Computed values

Calculations on PdTe4Ti [P2/m, #10] with HSE03 yield a computed band-gap energy of 0.00 eV.